DFT results

1. trigonal HfSSe (P3m1, no. 156), +3% shear strain between [1-100] and [11-20]: PET-MAD-S 1.6+D3(BJ) (machine-learned potential) lowest optical-branch frequency at the BZ center (negative for an imaginary mode) 120.0 cm-1
2. PbHgSeTe (P3m1): PBE lowest optical-branch frequency at the BZ center (negative for an imaginary mode) 10.49 cm-1
3. pyrochlore Lu2Zr2O7 (Fd-3m): PBEsol lowest optical-branch frequency at the BZ center (negative for an imaginary mode) 14.13 cm-1
4. Cu2ZnSnSe4 (I-42m), +1.5% biaxial strain in the (100) plane: PBE lowest optical-branch frequency at the BZ center (negative for an imaginary mode) 58.04 cm-1
5. alpha-PbO (P4/nmm), -1% biaxial strain in the (001) plane: rev-vdW-DF2 lowest optical-branch frequency at the BZ center (negative for an imaginary mode) 82.18 cm-1
6. monoclinic BiIn3Ag3Sb (Pm, no. 6): PET-MAD-S 1.6 (machine-learned potential) lowest optical-branch frequency at the BZ center (negative for an imaginary mode) 30.55 cm-1
7. zinc-blende GaP (F-43m), +1% uniaxial strain along [110]: r²SCAN lowest optical-branch frequency at the BZ center (negative for an imaginary mode) 355.4 cm-1
8. tetragonal copper(II) selenide (CuSe) (P4/nmm, no. 129), +1.6% uniaxial strain along [110]: r2SCAN+rVV10 lowest optical-branch frequency at the BZ center (negative for an imaginary mode) 101.7 cm-1
9. hexagonal AuLi2P (P63/mmc, no. 194), -1.2% biaxial strain in the (0001) plane: MACE-MPA-0 (machine-learned potential) lowest optical-branch frequency at the BZ center (negative for an imaginary mode) -34.72 cm-1
10. orthorhombic FeCaOS (Pmmm, no. 47): MACE-MPA-0 (machine-learned potential) lowest optical-branch frequency at the BZ center (negative for an imaginary mode) -180.8 cm-1
11. InPS4 (I-4), -0.75% biaxial strain in the (100) plane: r²SCAN lowest optical-branch frequency at the BZ center (negative for an imaginary mode) 84.01 cm-1, one-third of the trace of the high-frequency dielectric tensor 5.164, mean long-wavelength refractive index 2.272 [experimental value: unstrained InPS4 (I-4): refractive index = 2.3784 (at 577 nm, in the basal plane)]
12. tetragonal ordered Cd0.5Zn0.5S (P-4m2, no. 115): PBEsol lowest optical-branch frequency at the BZ center (negative for an imaginary mode) 61.83 cm-1
13. SnSi2Ge3 (C222): GFN1-xTB (tight binding) lowest optical-branch frequency at the BZ center (negative for an imaginary mode) 44.50 cm-1
14. TaLuS2 (P-6m2): PBE lowest optical-branch frequency at the BZ center (negative for an imaginary mode) -31.14 cm-1
15. tetragonal ZrHfSn2O6 (P4mm, no. 99): SevenNet-0 (machine-learned potential) lowest optical-branch frequency at the BZ center (negative for an imaginary mode) -102.4 cm-1
16. ZrNbCN (P4/mmm), -1.5% uniaxial strain along [001], other dimensions held: vdW-DF-cx lowest optical-branch frequency at the BZ center (negative for an imaginary mode) 209.3 cm-1
17. hexagonal ordered TaAs0.5P0.5 (P-6m2, no. 187), +3% uniaxial strain along [11-20]: r²SCAN lowest optical-branch frequency at the BZ center (negative for an imaginary mode) 149.3 cm-1
18. tetragonal LiNaTe (P4/nmm, no. 129): PBE lowest optical-branch frequency at the BZ center (negative for an imaginary mode) 69.79 cm-1, one-third of the trace of the high-frequency dielectric tensor 5.201, mean long-wavelength refractive index 2.281, Δn (ne − no) -0.055
19. Cd2SeTe (P3m1), -1.5% biaxial strain in the (0001) plane: PET-MAD-S 1.6 (machine-learned potential) lowest optical-branch frequency at the BZ center (negative for an imaginary mode) 30.96 cm-1
20. delta1-molybdenum mononitride: LDA lowest optical-branch frequency at the BZ center (negative for an imaginary mode) 520.0 cm-1
21. orthorhombic CSi3O8 (Cmmm, no. 65): PBE lowest optical-branch frequency at the BZ center (negative for an imaginary mode) -651.7 cm-1, one-third of the trace of the high-frequency dielectric tensor 4.336
22. orthorhombic calcium monosilicide (CaSi) (Cmcm, no. 63), on the lattice of SrSi: PBE lowest optical-branch frequency at the BZ center (negative for an imaginary mode) 107.8 cm-1
23. ZrSiO4 (F-43m), on the lattice of TiSiO4: PBEsol lowest optical-branch frequency at the BZ center (negative for an imaginary mode) -217.5 cm-1
24. chalcopyrite BeGeP2, +3% uniaxial strain along [001], other dimensions held: PBEsol lowest optical-branch frequency at the BZ center (negative for an imaginary mode) 134.3 cm-1
25. tetragonal Ni3Co3FeMn (P-4m2, no. 115): MEAM (force field) lowest optical-branch frequency at the BZ center (negative for an imaginary mode) 139.1 cm-1
26. orthorhombic ordered Ge0.5Si0.5O2 (Cmmm, no. 65), -1.2% uniaxial strain along [001]: PBEsol lowest optical-branch frequency at the BZ center (negative for an imaginary mode) 176.9 cm-1
27. NaIO2F2 (Cmcm), -1.2% biaxial strain in the (010) plane: PBEsol lowest optical-branch frequency at the BZ center (negative for an imaginary mode) 37.69 cm-1, one-third of the trace of the high-frequency dielectric tensor 2.851, mean long-wavelength refractive index 1.688
28. SrCl2 (Pnnm): WC lowest optical-branch frequency at the BZ center (negative for an imaginary mode) 13.66 cm-1
29. tetragonal Pd3Nb4P8 (P-4m2, no. 115): PET-OMat-S (machine-learned potential) lowest optical-branch frequency at the BZ center (negative for an imaginary mode) -126.2 cm-1
30. zinc-blende FeN (F-43m), +1.5% biaxial strain in the (001) plane: r²SCAN lowest optical-branch frequency at the BZ center (negative for an imaginary mode) 643.6 cm-1
31. antifluorite magnesium stannide: PBE lowest optical-branch frequency at the BZ center (negative for an imaginary mode) 183.6 cm-1
32. trigonal Mg3SbBi (P3m1, no. 156), +1.6% biaxial strain in the (0001) plane, other dimensions held: r²SCAN lowest optical-branch frequency at the BZ center (negative for an imaginary mode) 63.84 cm-1